Computed values

Mg2Nb3O8 (space group C2/m)
functional: PBEsol+DMFT
highest long-lived on-site d-electron moment in the paramagnetic (PM) phase: 0.341 μ_B
maximum equal-time d-shell moment: 1.442 μ_B
quasiparticle mass enhancement 1/Z: 1.341

TaRhAu (space group I4mm), under biaxial strain of -3.6% in the (001) plane
functional: PBEsol+DMFT
highest long-lived on-site d-electron moment in the paramagnetic (PM) phase: 0.055 μ_B
maximum equal-time d-shell moment: 1.223 μ_B
quasiparticle mass enhancement 1/Z: 1.039

AgPd2Sn4 (space group R-3m)
functional: PBEsol+DMFT
highest long-lived on-site d-electron moment in the paramagnetic (PM) phase: 0.014 μ_B
maximum equal-time d-shell moment: 0.708 μ_B
quasiparticle mass enhancement 1/Z: 1.006

NiAu2 (space group Cmmm), ordered, space group Cmmm
functional: PBEsol+DMFT
highest long-lived on-site d-electron moment in the paramagnetic (PM) phase: 0.472 μ_B
maximum equal-time d-shell moment: 1.010 μ_B
quasiparticle mass enhancement 1/Z: 2.722

Fe4Pt5Ni (space group P4/mmm), external pressure of 3 GPa
functional: PBEsol+DMFT
highest long-lived on-site d-electron moment in the paramagnetic (PM) phase: 2.632 μ_B
maximum equal-time d-shell moment: 2.852 μ_B

Mn3Ge (space group Pm-3m)
functional: PBEsol+DMFT
highest long-lived on-site d-electron moment in the paramagnetic (PM) phase: 1.917 μ_B
maximum equal-time d-shell moment: 2.609 μ_B

Pb3Nb2TiO9 (space group P-3m1)
functional: PBEsol+DMFT
highest long-lived on-site d-electron moment in the paramagnetic (PM) phase: 0.219 μ_B
maximum equal-time d-shell moment: 1.473 μ_B
quasiparticle mass enhancement 1/Z: 1.239

IrCo2RuSi4 (space group Pmmm), at 15 GPa
functional: PBEsol+DMFT
highest long-lived on-site d-electron moment in the paramagnetic (PM) phase: 0.133 μ_B
maximum equal-time d-shell moment: 1.366 μ_B
quasiparticle mass enhancement 1/Z: 1.165

TaCo4Cu (space group F-43m)
functional: PBEsol+DMFT
highest long-lived on-site d-electron moment in the paramagnetic (PM) phase: 0.364 μ_B
maximum equal-time d-shell moment: 1.468 μ_B
quasiparticle mass enhancement 1/Z: 1.613

RhSn2 (space group Fm-3m)
functional: PBEsol+DMFT
highest long-lived on-site d-electron moment in the paramagnetic (PM) phase: 0.028 μ_B
maximum equal-time d-shell moment: 1.108 μ_B
quasiparticle mass enhancement 1/Z: 1.029

BaAl2TiO6 (space group P4/mmm), lattice fixed to that of BaAl2HfO6
functional: PBEsol+DMFT
highest long-lived on-site d-electron moment in the paramagnetic (PM) phase: 0.032 μ_B
maximum equal-time d-shell moment: 1.183 μ_B

Co2Mg3 (space group P-3m1)
functional: PBEsol+DMFT
highest long-lived on-site d-electron moment in the paramagnetic (PM) phase: 0.542 μ_B
maximum equal-time d-shell moment: 1.364 μ_B
quasiparticle mass enhancement 1/Z: 2.001

Ti2FeIr2PdTl2 (space group P-4m2), lattice fixed to that of Ti2FeIr2PdAl2
functional: PBEsol+DMFT
highest long-lived on-site d-electron moment in the paramagnetic (PM) phase: 0.683 μ_B
maximum equal-time d-shell moment: 1.796 μ_B
quasiparticle mass enhancement 1/Z: 1.498

CrZn12 (space group Im-3)
functional: PBEsol+DMFT
remark: not the ground state
highest long-lived on-site d-electron moment in the paramagnetic (PM) phase: 2.114 μ_B
maximum equal-time d-shell moment: 2.778 μ_B

Zr2OsCo (space group R-3m), under biaxial strain of +3% in the (110) plane
functional: PBEsol+DMFT
remark: not the ground state
highest long-lived on-site d-electron moment in the paramagnetic (PM) phase: 0.736 μ_B
maximum equal-time d-shell moment: 1.555 μ_B
quasiparticle mass enhancement 1/Z: 2.042

NiAg2Sn3 (space group P3m1)
functional: PBEsol+DMFT
highest long-lived on-site d-electron moment in the paramagnetic (PM) phase: 0.076 μ_B
maximum equal-time d-shell moment: 0.955 μ_B
quasiparticle mass enhancement 1/Z: 1.151